DFT results

We ran DFT-HSE06 on an Os_Ga center in zincblende GaAs (F4̄3m, cubic) (most stable configuration of each charge state) (remark: the spin is unsure; a charge isn't stable at this strain) and found that its change in charged-state formation energy at EF = VBM, q = -1, hydrostatic ΔV/V = +1.5% is 9 meV and its ΔEf at +2% biaxial strain in the (001) plane, lowest-energy defect orientation, q = -1, EF = E_VBM is -246 meV.